{"compound": "Bi4SeS3Cl4", "space_group": "Pm", "method": "r2SCAN+D3(BJ)", "mean interatomic distance between sulfur and its 3 nearest neighbouring atoms [Å]": 2.683, "mean interatomic distance between selenium and its 3 nearest neighbouring atoms [Å]": 2.784}